glassy InGaZnO4, O atom (bonded to 2 In and 1 Ga; 3.69 Å from the defect) at an O vacancy holding one H (charge -1; as H on metal; the missing O was bonded to 2 In, 1 Ga and 1 Zn; nearest metals In at 1.6 Å, In at 2.0 Å, Zn at 2.2 Å, Ga at 3.3 Å and Ga at 3.4 Å); r2SCAN meta-GGA (remark: such values missed their lab check; a learned potential made the glass; metals trap two of the electrons, and in HSE06 such forms are almost never as stable as charge +1; the sign means little, as η is near 1); quadrupole coupling C_Q of ¹⁷O: -3.80 MHz; field-gradient asymmetry η: 0.95
2H-MoS2 (P63/mmc) doped on the Mo site to V/(V + Mo) = 12.5% (2.3×10²¹ cm⁻³), layered bulk crystal, periodic neutral dopants, pristine r2SCAN+rVV10 cell, no SOC; r2SCAN on r2SCAN+rVV10 geometries (remark: not checked against measurements); shift of the valence band edge on doping (aligned at the host's cores): 0.250 eV; spectral weight kept by the valence band edge: 91 %; share of the valence band edge on V: 22 %; shift of the conduction band edge on doping (aligned at the host's cores): 0.109 eV; spectral weight kept by the conduction band edge: 96 %; share of the conduction band edge on V: 4.7 %